Calculated properties

| Formula | Space group | Theory | O₂ uptake by weight in the first reaction step [%] |
|---|---|---|---|
| Au2SeS4 | P21/m | r²SCAN | 16.0 |
| monoclinic Cu₂Se | C2/m | r2SCAN+rVV10 | 3.9 |